Ti4BN2 in Cmcm; r2SCAN; total e–ph coupling constant 0.31; relative contribution of the three lowest phonon branches to λ 18 %; superconducting T_c 0.00 K; anisotropic T_c 0.00 K; Sommerfeld constant γ including the electron-phonon factor (1 + λ) 7.3 mJ/(K² mol of formula units); total density of states at E_F (spin up + spin down) 0.34 per eV per atom
RhSe2 (rhodium diselenide) in Pnma; PBEsol; total e–ph coupling constant 0.25; relative contribution of the three lowest phonon branches to λ 13 %; superconducting T_c 0.00 K; anisotropic T_c 0.00 K; Sommerfeld constant γ including the electron-phonon factor (1 + λ) 2.8 mJ/(K² mol of formula units); total density of states at E_F (spin up + spin down) 0.31 per eV per atom [experiment: RhSe2 (C2, Pa-3): superconducting temperature = 6 K]
Ca2Pt3ZnSi4 in P-4m2; r2SCAN; total e–ph coupling constant 0.56; relative contribution of the three lowest phonon branches to λ 33 %; superconducting T_c 1.4 K; anisotropic T_c 1.5 K; Tc (McMillan) 1.8 K; T_c^AD 1.8 K
Sc3MgRu2 in P4/mmm; r2SCAN; total e–ph coupling constant 0.24; relative contribution of the three lowest phonon branches to λ 28 %; superconducting T_c 0.00 K; anisotropic T_c 0.00 K; Sommerfeld constant γ including the electron-phonon factor (1 + λ) 9.9 mJ/(K² mol of formula units); total density of states at E_F (spin up + spin down) 0.56 per eV per atom
NbPSe in Immm; r2SCAN; total e–ph coupling constant 0.42; relative contribution of the three lowest phonon branches to λ 23 %; superconducting T_c 0.60 K; anisotropic T_c 1.1 K; Tc (McMillan) 0.70 K; T_c^AD 0.71 K
ScMgPd2 in P4/mmm; r2SCAN; total e–ph coupling constant 0.24; relative contribution of the three lowest phonon branches to λ 52 %; superconducting T_c 0.00 K; anisotropic T_c 0.00 K; Sommerfeld constant γ including the electron-phonon factor (1 + λ) 4.9 mJ/(K² mol of formula units); total density of states at E_F (spin up + spin down) 0.42 per eV per atom
Al in Fm-3m; r2SCAN; total e–ph coupling constant 0.38; superconducting T_c 0.32 K; anisotropic T_c 0.36 K; Tc (McMillan) 0.38 K; T_c^AD 0.38 K; superconducting gap parameter Δ 0.049 meV [experiment: electron–phonon coupling constant = 0.4 (approximate), superconducting temperature = 1.19 K (bulk)]
IrAl3 in P63/mmc; r2SCAN; total e–ph coupling constant 0.59; relative contribution of the three lowest phonon branches to λ 41 %; superconducting T_c 2.0 K; anisotropic T_c 3.4 K; Tc (McMillan) 2.4 K; T_c^AD 2.5 K